Calculated properties

orthorhombic BaSr2O3 (Immm), ordered variant in Imm2 by MACE-MPA-0 (machine-learned potential) → average volume per atom 19 Å3/atom
monoclinic TlInSn2Bi2 (Cm) by DFT-PBEsol → average volume per atom 28 Å3/atom